Simulation summary

## rhombohedral RuPtAl4(11-20) surface (space group R-3m), slab thickness = 8.3 Å
r2SCAN results
specific surface energy: 1.44 J m-2

## tetragonal TaIr2Cu(1 0 0) surface (space group I4/mmm), slab thickness = 4.0 Å
r2SCAN+SOC results
remark: doubtful: it includes the strain energy of another functional's geometry
specific surface energy: 2.92 J m-2

## orthorhombic RbAg2Cl3(1 0 0) surface (space group Immm), slab thickness = 8.5 Å
SCAN+rVV10 results
remark: doubtful: it includes the strain energy of another functional's geometry
specific surface energy: 0.35 J m-2

## monoclinic Sn6S2SeTe3(0 1 0) surface (space group C2/m), slab thickness = 6.4 Å
HISS results
remark: doubtful: it includes the strain energy of another functional's geometry
specific surface energy: 0.46 J m-2

## tetragonal Al2BP2As(1 0 0) surface (space group I-4m2), slab thickness = 9.1 Å
r2SCAN results
specific surface energy: 0.86 J m-2

## tetragonal AuZn2Ga(1 1 0) surface (space group P4/mmm), slab thickness = 12.3 Å
HSE12 results
remark: doubtful: it includes the strain energy of another functional's geometry
specific surface energy: 0.45 J m-2

## tetragonal Pt4Ni3Ga(1 0 0) surface (space group I4/mmm), slab thickness = 7.7 Å
HSE12s results
remark: doubtful: it includes the strain energy of another functional's geometry
specific surface energy: 1.77 J m-2

## monoclinic ordered Ba0.5Sr1.5Zn(1 1 0) surface (space group C2/m), slab thickness = 4.3 Å
HSEsol results
remark: doubtful: it includes the strain energy of another functional's geometry
specific surface energy: 0.48 J m-2

## orthorhombic trititanium aluminide (Ti3Al) (space group Pmmn), (0 0 1) surface, slab thickness = 10.1 Å
BLYP results
remark: doubtful: it includes the strain energy of another functional's geometry
specific surface energy: 1.70 J m-2

## RuPt (space group R-3m), (10-11) surface, 4.7 Å film
PBEsol results
specific surface energy: 2.50 J m-2

## orthogersdorffite (nickel arsenic sulfide), (0 1 0) surface, slab thickness = 11.2 Å
MACE-MPA-0 (machine-learned potential) results
specific surface energy: 0.67 J m-2

## orthorhombic K3NbO2S2(1 1 0) surface (space group Fmm2), slab thickness = 10.3 Å
PBEsol results
specific surface energy: 0.29 J m-2